Computed values

| compound | space group | theory | remark | formation enthalpy [eV/atom] |
|---|---|---|---|---|
| intermetallic TiMo3 | #71 | AM05 | - | -0.14 |
| N2OTi2 | #12 | GGA-PBEsol | doubtful: two programs disagree under PBEsol | -1.99 |